[TASK] Sc on Hf's site near the interface of monoclinic HfO2(001) on amorphous SiO2, 1.1 Å into the monoclinic HfO2 from interface 2, at a site bonded to 7 O (remark: one site in one model; involves a charge at which the stack's own anions bond to each other; the same calculation in HSE06 missed its lab check): CTL (+1/-1) relative to the m-HfO2 VBM = 0.36 eV